ordered Mo₀.₅W₀.₅Te₂ (C2/m) was studied in r2SCAN+rVV10, where its computed electronic band gap equals 0.94 eV.
InGa4PAs4 (Cm) was studied in MACE-MPA-0 (machine-learned potential), where its GH equals 31.66 GPa and its Young's modulus E in the Hill approximation equals 81.39 GPa.
Within PBE, a (112̄0)-oriented surface of CTaW (P3m1) (t_film = 4.6 Å) is found to have a computed electronic band gap of 0.00 eV.
A substitutional In impurity at the Zn site in zinc blende ZnO (on 1 of 16 sublattice sites) was studied in PBE (remark: doubtful), where its substitutional energy equals 0.53 eV.
N₅Nb₈ (Cmmm) was studied in PBE, where its D(E) averaged from about 0.4 eV below to about 0.4 eV above EF equals 0.532 states/eV per atom.
Neutral antisite Zr on the Hf sublattice (next to 2 S and 4 Se) in a sheet of Hf₂S₃Se₃Zr (supercell of 27 atoms) was studied in PBE0@PBE, where its electron affinity χ equals 4.28 eV.
Ge₄PdPt₃ (Pm) was studied in r2SCAN+rVV10 (remark: doubtful: it includes the strain energy of another functional's geometry), where its formation energy from the elements equals -0.48 eV per atom.
N₂WZr (P6̄) was studied in PBEsol, where its density ρ equals 10.79 g cm⁻³, its average nearest-neighbor distance equals 2.059 angstrom, its a equals 5.250 angstrom, its length of lattice vector c equals 5.859 angstrom and its mean bond length at the Zr site for 6-fold coordination equals 2.222 angstrom.
A (100)-oriented surface of Al₂InSb₃ (I4̄m2) (t_film = 11.1 Å) was studied in PBEsol, where its computed electronic band gap equals 0.45 eV.
Within r2SCAN+SOC, a (112̄0)-oriented surface of RuW (R3̄m) (t_film = 8.3 Å) is found to have a D(E) averaged from about 0.2 eV below to about 0.2 eV above EF of 0.862 states/eV per atom.
Neutral antisite Hf on the Zr sublattice (site 1 of 2) in ordered Hf₀.₂₅Zr₀.₇₅O₂ (Amm2) (relative to the pure elements, supercell of 24 atoms) was studied in PBEsol, where its defect formation energy equals -0.30 eV.
A (112̄0)-oriented surface of CaClF (P6₃/mmc) (t_film = 5.9 Å) was studied in HSE06@PBE, where its computed minimum direct energy gap equals 6.404 eV.
ordered Sc₀.₅Al₀.₅Hf₀.₅Zr₁.₅N (P3m1) was studied in PBEsol, where its computed electronic band gap equals 0.00 eV.
Within PBEsol, B₂NP (P3m1) (remark: doubtful: the gap is so narrow that the bands may be crossed or inverted) is found to have a computed electronic band gap of 0.11 eV.
A nanosheet of HgPbSeTe (P6₃mc) (1-layer) was studied in HSEsol (remark: doubtful), where its valence band maximum below the vacuum level equals 6.30 eV.
Within r2SCAN, a (112̄0)-oriented surface of AgAsSr (P6₃/mmc) (t_film = 8.9 Å) is found to have a valence band maximum below the vacuum level of 3.72 eV.
L12 NiPt₃ (Pm3̄m) was studied in LDA (remark: not the ground state), where its net magnetization equals 0.25 Bohr magnetons per atom.
A (010)-oriented surface of ordered In₀.₅Al₀.₅N (Pmn2₁) (t_film = 5.9 Å) was studied in PBE, where its E_surf equals 3.10 J m-2.
Within HSEsol, Hf₂O₁₆Si₄SnZr (Immm) (remark: doubtful: it includes the strain energy of another functional's geometry) is found to have an energy of mixing ΔE_mix (reference states: SnHfSi₂O₈ and ZrHfSi₂O₈, both in space group Cmmm) of -0.201 meV atom⁻¹.
Within PBE0, Pb2ZrTiO6 (P4mm) is found to have a computed electronic band gap of 4.52 eV.
A (101̄0)-oriented surface of TiN (titanium mononitride) (P6₃/mmc) (t_film = 5.0 Å) was studied in PBE, where its D(E) averaged from about 0.2 eV below to about 0.2 eV above EF equals 0.379 states/eV per atom.
Within MACE-MPA-0 (machine-learned potential), Al6N4AsP (Cm) is found to have a volume of 13.4 Å³ per atom.
Within PBE, a substitutional Mn impurity at the Rh site in Al₄CuRh (I422) (on 1 of 4 sublattice sites) is found to have an a of 6.019 angstrom, a length of lattice vector c of 5.048 angstrom, an average bond length at the dopant site (10 nearest neighbors) of 2.543 angstrom and a lattice volume change on a per-atom basis of -0.456 %.
Within PBE, a neutral Mg self-interstitial in MgCl₂ (magnesium dichloride) (P4₂/mnm) (24-atom supercell at -1% (001) epitaxial strain) is found to have a max. displacement of host atoms of 1.745 angstrom.